Formula & Space group & Functional & Density [g/cm³] & Energy above competing phases [meV/atom] & Cohesive energy [eV/atom] & States at Fermi level [per eV per atom] \\
\hline
V₃Re₄Si & Im3̄m & r²SCAN & 14.16 & 34 & 6.49 & 0.50 \\